Calculated properties

r2SCAN+rVV10 run on AlTi2Se4 [C2/m] finished: mean atomic volume = 20 Å³/atom
r²SCAN run on Zr3PbSnC2 [P2/m], (001) slab finished: surface energy per unit area = 0.4 J/m2
r²SCAN run on MgBe3Se4 [P-4m2] finished: net spin moment = 0.0 μ_B/atom
r2SCAN+rVV10 run on GaTe [P-3m1] finished: net spin moment = 0.0 μ_B/atom
the study of doping limits (r2SCAN+rVV10, against HSE06's band edges) run on Rb2InI3F2 [P4/mmm] finished: E_CBM − E_pin for n-type doping = 0.58 eV
r²SCAN run on Mg10Ni3Pt27 [I4/m] finished: formation energy from the elements = -0.6 eV atom⁻¹
r2SCAN+rVV10 run on BaAg2GeS4 [Ama2], (120) surface (remark: perhaps lowered by a distortion) finished: surface energy per unit area = 0.6 J/m2
r²SCAN run on Rh2SiAs [Pmn21] finished: crystal density = 8.72 g cm⁻³, decomposition energy ΔEd (compound minus competing phases) = 40 meV/atom, cohesive energy = 5.31 eV atom⁻¹, DOS at the Fermi level = 0.15 per eV per atom
r²SCAN run on Li2CdZn2SnS6 [P-4] finished: computed Eg (direct) = 2.32 eV
r2SCAN+rVV10, for its lowest face run on CsK5Mg6F18 [Cmcm] finished: specific surface energy = 0.18 J/m2, surface IP = 5.49 eV
r2SCAN+rVV10 run on Na2Y3AgTe6 [C2/m] finished: net spin moment = 0.0 μ_B/atom
r2SCAN+rVV10 run on LiSrCaAlO4 [P21] finished: computed band-gap energy = 4.7 eV
r2SCAN, against HSE06's band edges run on BaHfV2O8 [C2/m], interstitial H finished: donor level below the CBM = 1.02 eV, distance of the deepest charge transition level from the closer band edge = 1.02 eV, ΔE_form(H_i, q = +1, EF = E_VBM) for a H2 gas reservoir = -2.47 eV
HSE06 run on BaCaSc2O5 [P4/mmm] finished: formation energy from the elements = -3.3 eV atom⁻¹
r2SCAN+U run on WMoO6 [P21/c] finished: crystal density = 5.83 g cm⁻³, decomposition energy ΔEd (compound minus competing phases) = 4 meV/atom
r2SCANh run on NaSr3GeSe3 [I-43m] finished: net spin moment = 0.0 μ_B/atom